indium zinc oxide (amorphous, 1 In per 2 Zn), H atom (neighbours In at 1.88 Å (which has 4 O), Zn at 2.00 Å (4 O), In at 2.24 Å (5 O); nearest O at 2.51 and 2.54 Å) at interstitial H (charge -1; as H on metal; nearest metals In at 1.9 Å, Zn at 2.0 Å, In at 2.2 Å, In at 3.2 Å and In at 3.2 Å) by r2SCAN (remark: such values missed their lab check, which had only other elements; a learned potential made the glass; usually not the lowest form at this charge; the sign means little, as η is near 1) -> quadrupole coupling C_Q of ²H 0.033 MHz, field-gradient asymmetry η 0.89
amorphous In-Ga-Zn oxide (In:Ga:Zn = 5:1:6), H atom (of a hydroxyl; nearest O at 0.996 and 1.68 Å; its O has In at 2.24 Å (which has 6 O), In at 2.28 Å (6 O), In at 2.34 Å (6 O)) at interstitial H (charge +1; as a hydroxyl; nearest metals Zn at 2.4 Å, In at 2.5 Å, In at 2.6 Å, In at 2.7 Å and In at 3.0 Å) by LAK on r²SCAN geometries (remark: such values missed their lab check, which had only other elements; a learned potential made the glass; the structure isn't a minimum in HSE06) -> quadrupole coupling C_Q of ²H 0.198 MHz, field-gradient asymmetry η 0.02